compound	space group	case	functional	calculated bandgap [eV]	observed
MoTa₅	P-3m1, #164	(10-10) surface, 8.0 Å slab	LDA	0.00	-
ordered In₀.₆Ga₀.₄As	C2, #5	(100) surface, 18.7 Å slab	mBEEF	0.96	-
SnIn₄Mg₄	I4/mmm, #139	(001) surface, 8.8 Å slab	v2-sregTM	0.00	-
AlPt₂MgBa	I-4m2, #119	-	GGA-PBEsol	0.00	-
AlAg₂Mn₂S₆	C2/m, #12	(010) surface, 5.1 Å slab	PBEsol+DMFT	0.00	-
Hf2InC MAX phase	P63/mmc	-	r²SCAN	0.00	band gap = 0 eV (211 MAX phase, a metal, no gap)
Mg3Se2Te	Cc	(010) surface, 6.5 Å film	HSE06	3.33	-
LaCaS₂	P4/mmm, #123	(110) surface, 17.2 Å slab	r2SCAN+SOC	0.00	-
CaCsBr₃	Cmcm, #63	(110) surface, 12.4 Å slab	r2SCAN+D3(BJ)	4.87	-
Co2PtCu2	Immm	(110) surface, 4.2 Å film	HSE06	0.00	-
AlInO₃	-	thin (100)-oriented layer, about 10 Å thick, orientation given in the ordered crystal's axes, with selenium in place of the outermost oxygen	HSE06	2.04	-
FeCo8	C2/m	-	BEEF-vdW	0.00	-
LaCrF6	Fm-3m	(001) surface, 4.2 Å film	HSE06	4.33	-
ZnAu₂Y₃	P4/mmm, #123	(110) surface, 12.6 Å slab	HSEsol	0.00	-
CuTi₆Te₂	P-62m, #189	-	r²SCAN	0.00	-
Cu₂AuSiS₄	I-42m, #121	(100) surface, 8.0 Å slab	HSE06	0.00	-